compound  symmetry  measured  method  remark  result
ZrPd3Si3Ge  Pm  -  PET-MAD-S 1.6 (machine-learned potential)  -  modulus of rigidity (Hill average) 39.05 GPa; Young's modulus E in the Hill approximation 106.1 GPa; VRH Poisson's ratio 0.359; polycrystalline longitudinal sound velocity 4.880 km s⁻¹; S-wave velocity of the polycrystalline material 2.290 km s⁻¹; elastic-constant Debye temperature TD 305.7 K
In2GaP2Sb  P3m1  -  PET-MAD-S 1.6 (machine-learned potential)  -  modulus of rigidity (Hill average) 30.15 GPa; Young's modulus E in the Hill approximation 77.33 GPa; elastic stiffness coefficient c11 106.1 GPa; elastic stiffness coefficient c12 39.52 GPa; elastic stiffness coefficient c13 31.89 GPa; elastic stiffness coefficient c33 114.4 GPa
α-MoB2  -  MoB2 (phase not stated): Young's modulus 569 GPa  PET-OMat-S (machine-learned potential)  -  modulus of rigidity (Hill average) 154.9 GPa; Young's modulus E in the Hill approximation 392.6 GPa; elastic stiffness coefficient c11 572.4 GPa; elastic stiffness coefficient c12 108.9 GPa; elastic stiffness coefficient c13 214.9 GPa; elastic stiffness coefficient c33 336.8 GPa
CoNi4Si10  R-3m  -  SevenNet-0 (machine-learned potential)  -  modulus of rigidity (Hill average) 20.20 GPa; Young's modulus E in the Hill approximation 58.01 GPa; elastic stiffness coefficient c11 183.7 GPa; elastic stiffness coefficient c12 135.3 GPa; elastic stiffness coefficient c13 129.8 GPa; elastic stiffness coefficient c33 192.3 GPa
NbRuN2Br2  P-6m2  -  PET-OMat-S (machine-learned potential)  doubtful: it relaxed to a cell whose proportions differ from the given one's by over 8%  modulus of rigidity (Hill average) 22.37 GPa; Young's modulus E in the Hill approximation 59.09 GPa; elastic stiffness coefficient c11 185.2 GPa; elastic stiffness coefficient c12 70.15 GPa; elastic stiffness coefficient c13 11.47 GPa; elastic stiffness coefficient c33 52.91 GPa
RuCoSi4  P4/mmm  -  PET-OMat-S (machine-learned potential)  -  modulus of rigidity (Hill average) 44.91 GPa; Young's modulus E in the Hill approximation 122.9 GPa; elastic stiffness coefficient c11 204.5 GPa; elastic stiffness coefficient c12 103.7 GPa; elastic stiffness coefficient c13 152.1 GPa; elastic stiffness coefficient c33 195.0 GPa
GdGaGe  P-6m2  -  MACE-MPA-0 (machine-learned potential)  -  modulus of rigidity (Hill average) 45.69 GPa; Young's modulus E in the Hill approximation 114.3 GPa; elastic stiffness coefficient c11 124.0 GPa; elastic stiffness coefficient c12 56.84 GPa; elastic stiffness coefficient c13 48.80 GPa; elastic stiffness coefficient c33 130.5 GPa
Ni6SbSe2  I4mm  -  PET-OMat-S (machine-learned potential)  -  modulus of rigidity (Hill average) 39.35 GPa; Young's modulus E in the Hill approximation 106.2 GPa; elastic stiffness coefficient c11 161.8 GPa; elastic stiffness coefficient c12 89.44 GPa; elastic stiffness coefficient c13 95.85 GPa; elastic stiffness coefficient c33 174.6 GPa